crystal & system & method & N(E$_F$) [states/eV per atom] & ⟨v$_F$⟩ [10⁵ m/s] \\
\hline
Heusler InNi$_2$Mg & -0.75% biaxial strain in the (001) plane & DFT-r2SCAN & 0.591 & 5.951 \\